Simulation summary

Rh₇Al (space group Fm-3m, #225) | PET-MAD-S 1.6 (machine-learned potential) | volume per atom: 14 Å3/atom
InAl₂P₂Sb (space group P3m1, #156) | PET-OMAD-S (machine-learned potential) | volume per atom: 24 Å3/atom